{"formula": "ordered ZnTe₀.₂₅Se₀.₇₅", "sg": "I4̄2m, tetragonal", "xc": "HSE06", "calculated minimum direct energy gap [eV]": 2.24}
{"formula": "orthorhombic perovskite calcium hafnium oxide", "xc": "HSE06", "calculated minimum direct energy gap [eV]": 6.15}